DFT results

- Ga_Si near the interface of the SiO$_{2}$-capped polar faces of GaN, amorphous SiO$_{2}$ on GaN(000-1) (N face), interface no. 2, 1.3 Å from the interface into the SiO$_{2}$, nearest neighbours 1 N + 3 O: HSE06 (remark: one site in one model; shallow levels aren't counted) thermodynamically stable charge state for E$_{F}$ at the GaN valence band maximum 1 e, stable charge state for the Fermi level at the GaN conduction band minimum -1 e